At the HSE06 hybrid DFT level, ordered GaP0.75Sb0.25 (P-43m) shows a calculated band gap of 1.10 eV.
At the HSE06 hybrid DFT level, SrCaPtCu (F-43m) (remark: without LO-TO splitting) shows a highest-frequency Γ mode without LO–TO splitting of 178 1/cm.
At the mBJ level, marcasite FeS2 shows a calculated band gap of 1.88 eV.
According to LDA+SOC, beta-Ag2CdI4 (I-42m) (remark: without LO-TO splitting) has a highest-frequency Γ mode without LO–TO splitting of 150 1/cm.
According to r2SCAN meta-GGA, BaCuGe3 (I4mm) has an average volume per atom of 21.2 A^3/atom.
At the r2SCAN+rVV10 level, SnBr2 (C2/m) (-0.75% uniaxial strain along [100]) shows a distance from Sn to its farthest first-shell neighbor of 3.040 Å.
At the PET-OMAD-S (machine-learned potential) level, IrLaP2Pt (I-4m2) (remark: doubtful: it relaxed to a cell whose proportions differ from the given one's by over 8%) shows an average volume per atom of 16.7 A^3/atom.
At the evGW0@r2SCAN level, GeSi2 (P-3m1) (+3% biaxial strain in the (0001) plane) shows a calculated smallest direct gap of 1.221 eV.
According to LAK, ZnSnP2 (P-4m2) has an average volume per atom of 23.5 A^3/atom.
According to HSE06 hybrid DFT, Fe2Hf3Ni (P4/mmm) (+2% uniaxial strain along [100]) has an average volume per atom of 15.7 A^3/atom.
According to SevenNet-l3i5+D3(BJ) (machine-learned potential), Sr2Ta2O7 (Cmcm) (+2.25% shear strain between [100] and [001]) has a strain energy per atom of 2.048 meV per atom and a shearing stress (τ) of 2.059 GPa.
As measured, As2Fe (Pnnm) has a band gap of 0.22 eV (298 K). According to HSE06 hybrid DFT, loellingite As2Fe has a calculated band gap of 1.32 eV.
At the DFT (PBEsol) level, As2Cs2Ga2O (C2/m) (remark: doubtful) shows a hole effective mass mh* harmonically averaged over directions of 0.454 m₀.
At the MACE-MPA-0+D3(BJ) (machine-learned potential) level, CsS2Sc (P63/mmc) shows a min. optical phonon freq. at Γ (imag. as negative) of 52.70 1/cm.
At the rSCAN level, As2Ga3N (P3m1) shows a N(E) within ~0.2 eV of EF of 0.082 states/eV per atom.
According to HISS, Ta3VPt4Al4 (P-43m) has an average volume per atom of 17.7 A^3/atom.